Crystal  Space group  System  Theory  Quadrupole coupling eQVzz/h of ⁶⁷Zn [MHz]  Net spin on the atom (in its Voronoi cell) [electrons]
wurtzite ZnO  P63mc  Cu on Zn's site next to Li on Zn's site, charge 0, spin 1, about Cs symmetry, nucleus: Zn with 4 O at 1.96 to 1.97 Å, 3.21 Å from the atom with the most spin, mean of 2 alike  r2SCAN on HSE06 geometries  4.33  0.008